According to r2SCAN on HSE06 geometries, a complex of a Si monovacancy and an O monovacancy in quartz (silicon dioxide) in P3221, trigonal (charge -1, spin 1/2, about C1 symmetry, nucleus: O with 1 Si at 1.60 Å, 2.43 Å from the atom with the most spin) has a quadrupole coupling eQVzz/h of ¹⁷O of -7.22 MHz and a net spin on the atom (in its Voronoi cell) of 0.467 electrons. According to r2SCAN on HSE06 geometries, a complex of a native O interstitial and a native O interstitial in sapphire (aluminium oxide) (charge -1, spin 1/2, about C1 symmetry, nucleus: O with 1 O at 1.40 Å and 3 Al at 1.81 to 2.24 Å, part of the defect, 2.28 Å from the atom with the most spin) (remark: this charge is never the stable one) has a quadrupole coupling eQVzz/h of ¹⁷O of -17.7 MHz and a net spin on the atom (in its Voronoi cell) of 0.003 electrons. At the HSE06 level, a C interstitial in β-gallia in C2/m, monoclinic (charge +3, spin 1/2, about Cs symmetry, nucleus: O with 1 C at 1.37 Å and 2 Ga at 1.97 to 2.15 Å, 1.37 Å from the atom with the most spin, mean of 2 alike) (remark: this charge is never the stable one; the sign means little, as η is near 1) shows a quadrupole coupling eQVzz/h of ¹⁷O of 7.86 MHz and a field-gradient asymmetry η of 0.94. According to r2SCAN on HSE06 geometries, an Au dopant on a Hf site in monoclinic hafnium dioxide (charge 0, spin 1/2, about C1 symmetry, nucleus: O with 3 Hf at 2.07 to 2.15 Å, 2.7 Å from the atom with the most spin) (remark: this charge is never the stable one) has a quadrupole coupling eQVzz/h of ¹⁷O of 1.04 MHz and a net spin on the atom (in its Voronoi cell) of 0.024 electrons. According to r2SCAN on HSE06 geometries, a complex of an O monovacancy and a Ga monovacancy in InGaZnO4 (IGZO) in P2/m, monoclinic (Ga and Zn ordered in rows, charge 0, spin 1/2, on the O site with 2 Ga and 2 Zn at a mean 1.99 Å, about C1 symmetry, nucleus: O with 1 Ga at 1.88 Å and 1 Zn at 1.99 Å, with the most spin) has a quadrupole coupling eQVzz/h of ¹⁷O of -10.8 MHz and a net spin on the atom (in its Voronoi cell) of 0.690 electrons. According to r2SCAN on HSE06 geometries, a complex of a H interstitial and a N dopant on an O site in rutile stannic oxide (charge +1, spin 1/2, about Cs symmetry, nucleus: O with 3 Sn at 2.07 to 2.09 Å and 1 H at 2.32 Å, 2.92 Å from the atom with the most spin, mean of 2 alike) (remark: a lower, rearranged state exists) has a quadrupole coupling eQVzz/h of ¹⁷O of 6.17 MHz and a net spin on the atom (in its Voronoi cell) of 0.016 electrons. According to r2SCAN on HSE06 geometries, a complex of an O monovacancy and a C dopant on an O site in HfZrO4 (HZO) in Pc, monoclinic (polar orthorhombic phase, Hf and Zr in alternate (001) planes, charge -1, spin 1/2, on the O site with 1 Hf and 2 Zr at a mean 2.11 Å and the O site with 2 Hf and 2 Zr at a mean 2.19 Å, about C1 symmetry, nucleus: O with 2 Zr at 2.06 to 2.13 Å and 1 Hf at 2.14 Å, 2.13 Å from the atom with the most spin) (remark: this charge is never the stable one) has a quadrupole coupling eQVzz/h of ¹⁷O of 1.04 MHz and a net spin on the atom (in its Voronoi cell) of 0.042 electrons. According to r2SCAN on HSE06 geometries, N on O's site next to interstitial H in bixbyite In2O3 in Ia-3 (charge +1, spin 1/2, about C1 symmetry, nucleus: O with 4 In at 2.15 to 2.23 Å, 2.82 Å from the atom with the most spin) (remark: this charge is never the stable one) has a quadrupole coupling eQVzz/h of ¹⁷O of 0.90 MHz and a net spin on the atom (in its Voronoi cell) of 0.051 electrons. At the PBEsol on HSE06 geometries level, a native O interstitial in MgO (magnesia) (charge +1, spin 1/2, about C2h symmetry, nucleus: O with 1 O at 1.32 Å and 3 Mg at 1.95 to 2.12 Å, part of the defect and with the most spin, mean of 2 alike) (remark: the sign means little, as η is near 1) shows a quadrupole coupling eQVzz/h of ¹⁷O of 12.8 MHz. At the r2SCAN on HSE06 geometries level, an Al dopant on a Zr site in monoclinic zirconium oxide (charge 0, spin 1/2, about C1 symmetry, nucleus: O with 3 Zr at 2.05 to 2.20 Å, 2.77 Å from the atom with the most spin) (remark: a lower, rearranged state exists; the sign means little, as η is near 1) shows a quadrupole coupling eQVzz/h of ¹⁷O of 0.99 MHz. At the HSE06 level, a Si monovacancy in HfSiO4 (hafnium orthosilicate) in I41/amd, tetragonal (charge -1, spin 1/2, about C1 symmetry, nucleus: O with 1 Si at 1.63 Å and 2 Hf at 2.14 to 2.22 Å, 2.65 Å from the atom with the most spin) (remark: the sign means little, as η is near 1) shows a quadrupole coupling eQVzz/h of ¹⁷O of -2.58 MHz and a field-gradient asymmetry η of 0.96. According to r2SCAN on HSE06 geometries, C on O's site in wurtzite ZnO in P63mc (charge -1, spin 1/2, about C1 symmetry, nucleus: O with 4 Zn at 1.96 to 2.04 Å, 3.19 Å from the atom with the most spin) has a quadrupole coupling eQVzz/h of ¹⁷O of -0.21 MHz and a net spin on the atom (in its Voronoi cell) of 0.040 electrons. At the r2SCAN on HSE06 geometries level, a complex of a Sr monovacancy and an O monovacancy in tetragonal strontium titanium oxide in I4/mcm, tetragonal (charge +1, spin 1/2, on the O site with 4 Sr and 2 Ti at a mean 2.49 Å, about C1 symmetry, nucleus: O with 2 Ti at 1.95 to 1.98 Å and 2 Sr at 2.60 to 2.67 Å, 2.89 Å from the atom with the most spin, mean of 2 alike) (remark: this charge is never the stable one; some of the distortion may be the host's own) shows a quadrupole coupling eQVzz/h of ¹⁷O of -1.19 MHz and a net spin on the atom (in its Voronoi cell) of 0.033 electrons. According to r2SCAN on HSE06 geometries, a complex of a H interstitial and an O-on-N antisite in Si2N2O (disilicon dinitride oxide) in Cmc21, orthorhombic (charge +1, spin 1/2, about C1 symmetry, nucleus: O with 2 Si at 1.60 to 1.65 Å, 2.34 Å from the atom with the most spin) (remark: this charge is never the stable one) has a quadrupole coupling eQVzz/h of ¹⁷O of -5.23 MHz and a net spin on the atom (in its Voronoi cell) of 0.033 electrons. According to DD-PBE0 on HSE06 geometries, a vacancy of O in rutile TiO2 in P42/mnm (charge 0, spin 1, about C1 symmetry, nucleus: O with 3 Ti at 1.88 to 1.98 Å, 5.8 Å from the atom with the most spin) (remark: the sign means little, as η is near 1) has a quadrupole coupling eQVzz/h of ¹⁷O of 1.08 MHz.